r2SCAN run on ZnSiCl6, 2D sheet finished: electron affinity (EA) = 3.47 eV
BLYP run on TiSTe, 2D sheet, uniaxial Δa/a_0 = +2%, with a the shortest lattice vector (remark: doubtful) finished: electron affinity (EA) = 4.65 eV
PBEsol+SOC run on MoSe2, 2D sheet finished: electron affinity (EA) = 3.97 eV
LDA run on TiPt2S2Se4, 2D sheet, uniaxial Δa/a_0 = +2%, with a the shortest lattice vector (remark: doubtful) finished: electron affinity (EA) = 5.24 eV
WC run on BiVBr6, sheet, +3% uniaxial strain along a shortest lattice vector, other dimensions held finished: electron affinity (EA) = 5.74 eV
HSE06@PBE run on SnSb2S2Te2, 2D sheet, isotropic in-plane strain of +2% (remark: doubtful) finished: electron affinity (EA) = 4.90 eV
rev-vdW-DF2 run on CdPbO2, sheet, +1% biaxial strain in its plane finished: electron affinity (EA) = 2.71 eV
PBE run on GeSb2Se2Te2, 2D sheet (remark: doubtful) finished: electron affinity (EA) = 5.56 eV
PBE run on Al5Ga3Te4Se4, 2D sheet, isotropic in-plane strain of +1.6% (remark: doubtful) finished: electron affinity (EA) = 3.84 eV
r2SCAN run on ordered W0.5Mo0.5O2, 2D sheet finished: electron affinity (EA) = 5.50 eV
HSE06 run on Sb4S3SeTe2, sheet, +2% uniaxial strain along a shortest lattice vector (remark: doubtful) finished: electron affinity (EA) = 4.53 eV
rSCAN run on GeSb2Te4, 2D sheet, uniaxial strain of +1% in the sheet plane, transverse to the shortest primitive vector (remark: doubtful) finished: electron affinity (EA) = 4.30 eV